{"compound": "cubic BAs", "space_group": "F-43m", "system": "Ni on B's site, charge -1, 2 unpaired electrons", "method": "DFT (PBEsol)", "remark": "from a small supercell, whose images affect the defect strongly", "distance from Ni to As (the 4 nearest As) [Å]": 2.19}